First-principles data

## Ba3Zn2In3 in Cmcm
r²SCAN results
mean interband ε2 from 800 to 2500 nm: 27

## EuRuGa in P4/nmm
r²SCAN results
mean interband ε2 from 800 to 2500 nm: 19

## ScRh4CuIn2 in P4/mmm
r²SCAN results
mean interband ε2 from 800 to 2500 nm: 28

## Mg2PdSi2 in C2/m
r²SCAN results
mean interband ε2 from 800 to 2500 nm: 24

## Ca3Ni2As4 in C2/m
r²SCAN results
mean interband ε2 from 800 to 2500 nm: 11

## Pd3Ag4 in C2/m
r²SCAN results
mean interband ε2 from 800 to 2500 nm: 24

## AgAuSn2Se4 in Fmm2
r2SCAN+rVV10 results
mean interband ε2 from 800 to 2500 nm: 4.5

## LaSc2Se4 in Cmcm
r²SCAN results
mean interband ε2 from 800 to 2500 nm: 7.3